crystal; symmetry; case; method; remark; result
rock-salt magnesium monoxide; -; interstitial Ti (Ti_i) diffusion, 2+ charge state, unpaired electrons: 2; RPA+ on r²SCAN's orbitals; "In r2SCAN a form with the displaced host atom further from the guest, or the host further rearranged, lies up to 0.2 eV below the lowest compact form; this method missed its lab check"; migration energy for three-dimensional diffusion 1.00 eV
D011 nickel trialuminide(010) surface; -; Al-terminated, with NiAl beneath; r²SCAN; -; mean in-plane tensile surface stress 1.1 N/m
Ge5Te4S; Imm2; (010) surface, ending in Te over Ge, from the bulk band edges; HSE; -; ionisation energy 4.49 eV
4H-carborundum; -; Sc_Si; HSE; -; "net spin magnetic moment ms at defect charge 0 1 μ_B; net spin magnetic moment ms at defect charge -1 0 μ_B"
Eu2PdH4 (europium palladium hydride); Pnma; (100) face, terminated by a half layer of Eu2H2, with Eu, 3 H, Pd, Pd, 3 H, Eu and Eu2H2 beneath; r²SCAN; The ionisation energy lies outside the usual range, so it may be wrong; calculated surface bandgap Eg 0.47 eV
tetragonal strontium magnesium tungstate; -; Li_Sr; r²SCAN with HSE06 band edges; -; PL band width W(300 K) for electron capture by the 0 state 0.71 eV
Li3AlF6; Pna21; Mg on Li's site, site 4a at 0.1 0.05 0; r²SCAN with HSE06 band edges; -; "number of unpaired electrons per defect of charge +1 0.00; number of unpaired electrons per defect of charge 0 1; number of unpaired electrons per defect of charge -1 0.00"
zircon-type ZrSiO4; -; Al_Si–P_Si complex; r²SCAN; -; "E_bind (energy cost of separating the pair) for Al_Si^{0} + P_Si^{+1} ⇌ (Al_Si-P_Si)^{+1} 0.03 eV; E_bind (energy cost of separating the pair) for Al_Si^{-1} + P_Si^{+1} ⇌ (Al_Si-P_Si)^{0} 0.26 eV; E_bind (energy cost of separating the pair) for Al_Si^{-1} + P_Si^{-1} ⇌ (Al_Si-P_Si)^{-2} -0.16 eV"
Sc6Pd5Ge (scandium palladium germanide); Immm; (011) face, Pd-terminated, with Sc, Pd, Sc, Pd, Sc, Pd, Sc and Pd beneath; r²SCAN; -; E_vac − EF 3.59 eV
Ba2Ge (barium germanide); Pnma; V_Ge, growth conditions giving the lowest defect formation energy; r²SCAN with HSE06 band edges; further charges may be stable; "E_form at the VBM (q = +2) -0.20 eV; E_form at the VBM (q = +1) 0.10 eV; E_form at the VBM (q = 0) 0.41 eV"
barium triselenide; P-42_1m; I_Se, 4e site, x = 0.19, y = 0.69, z = 0.48, in the growth limit that most favours the defect; r²SCAN+rVV10 with HSE06 band edges; -; "E_form at the VBM (q = +1) 0.57 eV; E_form at the VBM (q = 0) 1.54 eV; E_form at the VBM (q = -1) 2.96 eV"
Si2SeS3; Cm; H_i; r²SCAN+rVV10 with HSE06 band edges; -; "transition level (+1/−1) above Ev 1.99 eV; transition level (+1/−1) below Ec 1.51 eV"
intermetallic Sr3Pt4Al4(211) surface; I-43m; SrPtAl-terminated, with Pt beneath; r²SCAN; -; E_vac − EF 3.10 eV
CdCuAgSiSe4; I-4; V_Se; r²SCAN with HSE06 band edges; -; "transition level (+2/0) above Ev 0.26 eV; transition level (+2/0) below Ec 1.11 eV; acceptor level (0/−1) above Ev 1.28 eV; acceptor level (0/−1) below Ec 0.09 eV"
Ba2PtGe (barium platinum germanide); R3m; -; r²SCAN+rVV10; -; "shortest Pt–Ge distance 2.58 Å; shortest Ba–Ge distance 3.32 Å; shortest Ba–Pt distance 3.32 Å"
Ba3Sc2TaO9 (barium scandium tantalum oxide); P-3m1; (0001) face, Sc-terminated, with BaO3 beneath; r²SCAN; -; E_vac − EF 1.51 eV